First-principles data

## ScIr2In (Fm-3m)
DFT-PBEsol results
remark: doubtful: differences from other cells or methods may come from unequal k-meshes, smearings or other settings
shear modulus (Hill average): 70.72 GPa
Young's modulus (Hill average): 189.5 GPa
elastic constant C11: 241.1 GPa
elastic constant C12: 175.4 GPa

## cubic Ti6AlGaC2 (Fm-3m, #225)
DFT-PBEsol results
energy of formation: -0.67 eV per atom

## tetragonal InLa2Zn3Al4 (P-4m2, #115)
PET-MAD-S 1.6 (machine-learned potential) results
volume: 20.5 Å³ per atom

## tetragonal HfPd6Zn (P4/mmm, #123), +1.5% biaxial strain parallel to (001)
WC results
density of states within about 0.2 eV of the Fermi level: 0.811 states/eV per atom

## monoclinic Sc4O4I3Br (Cm, #8)
r2SCAN+D3(BJ)-ATM results
volume: 21.8 Å³ per atom

## In2Ga2AlAs2P3 (Cm)
DFT-PBEsol results
energy of formation: -0.32 eV per atom

## NbSnPt2Se8 (P2/m)
rMS-RPBEl results
density of states within about 0.4 eV of the Fermi level: 0.275 states/eV per atom

## B1 BaO
DFT-PBEsol results
volume: 20.7 Å³ per atom

## tetragonal NiPtAl2 (P4/mmm, #123)
PET-OMat-S (machine-learned potential) results
energy of formation: -0.78 eV per atom

## tetragonal CuIn3Sb2Te2 (P-4m2, #115)
BEEF-vdW results
energy of formation: -0.18 eV per atom

## rhombohedral CuInTe2 (R3m, #160)
MACE-MPA-0 (machine-learned potential) results
lowest optical phonon at the zone centre (negative if imaginary): 35.87 cm⁻¹

## rhombohedral InGaAl3Sb5 (R3m, #160)
DFT (LDA) results
volume: 29.3 Å³ per atom

## La4Ag3Zn (P4/mmm)
DFT-PBEsol results
bulk modulus: 56 GPa

## cubic NbCoPb (F-43m, #216)
DFT-HSE06 results
energy of formation: 0.14 eV per atom

## tetragonal MgZnO2 (P-4m2, #115)
DFT-PBEsol results
shear modulus (Hill average): 42.30 GPa
Young's modulus (Hill average): 114.7 GPa
highest zone-centre vibration of the computed cell: 536.5 cm⁻¹
energy of mixing from ZnO and MgO in the F-43m structure: -13.90 meV/atom
Poisson's ratio (Hill average): 0.356
longitudinal speed of sound in a polycrystal: 6.657 km/s

## monoclinic Cu2B2S3Se (C2, #5)
DFT-PBEsol results
remark: without LO-TO splitting
top optical phonon: 649 cm⁻¹